DFT (r2SCAN) run on brannerite-type MgV2O6(11-2) (#12) finished: specific surface energy = 0.9 J/m2
DFT (r2SCAN) run on Fe5Sn(31-1) (#12) finished: specific surface energy = 1.9 J/m2
r2SCAN+rVV10 run on Fe3Ni2N(100) (#213) finished: specific surface energy = 2.5 J/m2
DFT (r2SCAN) run on Dy4Cu3Ga(110) (#229) finished: specific surface energy = 1.2 J/m2
DFT (r2SCAN) run on Ga24SnGe5O48 (P2/m), (101) surface finished: specific surface energy = 0.9 J/m2
DFT (r2SCAN) run on CuV2O6(01-1) (#2) finished: specific surface energy = 0.5 J/m2
DFT (r2SCAN) run on Na3BiO4(021) (#13) finished: specific surface energy = 0.8 J/m2
r2SCAN+rVV10 run on La4Pb3(100) (#220) finished: specific surface energy = 1.0 J/m2
r2SCAN+rVV10 run on LaPdBi2(100) (#129) finished: specific surface energy = 0.9 J/m2
DFT (r2SCAN) run on Ca5Ni2Sb(001) (#140), ISPIN = 1 finished: specific surface energy = 0.6 J/m2
DFT (r2SCAN) run on Mg2Ni4C (I4/mmm), (001) surface, no spin finished: specific surface energy = 0.8 J/m2
DFT (r2SCAN) run on La3IrGe2(201) (#62) finished: specific surface energy = 0.9 J/m2
DFT (r2SCAN) run on Ni2CrSe4(001) (#74) finished: specific surface energy = 0.5 J/m2
DFT (r2SCAN) run on NiSi26C27 (F-43m), (10-11) surface finished: specific surface energy = 3.1 J/m2
DFT (r2SCAN) run on Bi2Os2O7 pyrochlore(211) finished: specific surface energy = 1.0 J/m2
DFT (r2SCAN) run on ZnAl10O16(0001) (#160) finished: specific surface energy = 1.3 J/m2
DFT (r2SCAN) run on Mg3RhIn(001) (#63) finished: specific surface energy = 1.1 J/m2
DFT (r2SCAN) run on Ca2ZnIrO6(011) (#14) finished: specific surface energy = 1.1 J/m2
r2SCAN+rVV10 run on Sc3SnN(100) (#221) finished: specific surface energy = 1.4 J/m2
DFT (r2SCAN) run on ScNi2Ge3(001) (#139), ISPIN = 1 finished: specific surface energy = 0.6 J/m2
r2SCAN+rVV10 run on CdSn2Te(112) (#122) finished: specific surface energy = 0.3 J/m2
DFT (r2SCAN) run on Nb4AlC3 (P63/mmc), (10-12) surface finished: specific surface energy = 2.3 J/m2
r2SCAN+rVV10 run on KCd4Ga5S12(01-1) (#1) finished: specific surface energy = 0.6 J/m2
DFT (r2SCAN) run on Sc2Ni3P4(001) (#64), ISPIN = 1 finished: specific surface energy = 0.9 J/m2
r2SCAN+rVV10 run on NiB4(01-12) (#166), ISPIN = 1 finished: specific surface energy = 2.3 J/m2
DFT (r2SCAN) run on Ag2GaTe3(110) (#9) finished: specific surface energy = 0.3 J/m2
DFT (r2SCAN) run on Sc7Ni2Te2(001) (#44) finished: specific surface energy = 1.0 J/m2
DFT (r2SCAN) run on LiMgPt2Al2(10-11) (#164) finished: specific surface energy = 1.3 J/m2
DFT (r2SCAN) run on Ba2YMoO6 (Fm-3m), (100) surface finished: specific surface energy = 1.1 J/m2
DFT (r2SCAN) run on Hf3PtN (Cmcm), (130) surface finished: specific surface energy = 1.9 J/m2
DFT (r2SCAN) run on Ba15CdZr12Ti4O48 (Cm), (010) surface finished: specific surface energy = 1.7 J/m2
r2SCAN+rVV10 run on KBiP2S6(001) (#4) finished: specific surface energy = 0.3 J/m2